Computed values

Task: estimate the B3LYP-D3(BJ) result for SiMe3(NMe2), 200 °C.
Answer: reaction energy E_rxn on the oxide substrate -0.83 eV